DFT results

low-density amorphous InGaZnO₄ (4.75 g/cm³), In atom (neighbours O at 2.11, 2.21, 2.23, 2.24 and 2.26 Å; nearest metal Zn at 2.96 Å; 1.99 Å from the defect) at an O vacancy holding one H (charge 0; as H on metal; the missing O was bonded to 3 In; nearest metals In at 1.8 Å, In at 2.0 Å, In at 2.2 Å, Zn at 3.1 Å and Zn at 3.3 Å) by r2SCAN (remark: not checked against measurements; a learned potential made the glass; it may ionize in a larger cell; this method's Ga and In couplings were 30 to 70% too small in two measured radicals; the isotropic part lacks core polarization; this form is never the stable one in HSE06) → isotropic ¹¹⁵In hyperfine coupling 1575 MHz, principal ¹¹⁵In hyperfine value (smallest in size) 1526 MHz, principal ¹¹⁵In hyperfine value (middle in size) 1531 MHz, principal ¹¹⁵In hyperfine value (largest in size) 1666 MHz